First-principles data

r2SCAN on HSE06 geometries gives a substitutional Tc impurity at the Hf site in monoclinic HfO2 (charge +2, spin 1/2, about C1 symmetry, nucleus: Tc with 7 O at 1.82 to 2.27 Å, part of the defect and with the most spin) (remark: transition-metal guests' couplings missed their lab check; the orbital term is left out, and may be large) an isotropic hyperfine coupling constant a$_{iso}$ of ⁹⁹Tc of -303 MHz and a ⁹⁹Tc dipolar hyperfine constant b (A∥ = a + 2b) of 125 MHz. r2SCAN on HSE06 geometries predicts that Tc on In's site in bixbyite In2O3 (Ia-3) (charge +2, spin 1, on the In site with 6 O at a mean 2.19 Å, about C2 symmetry, nucleus: Tc with 6 O at 1.90 to 2.13 Å, part of the defect and with the most spin) (remark: transition-metal guests' couplings missed their lab check; the orbital term is left out, and may be large) has an isotropic hyperfine coupling constant a$_{iso}$ of ⁹⁹Tc of -302 MHz and a ⁹⁹Tc dipolar hyperfine constant b (A∥ = a + 2b) of 39.6 MHz.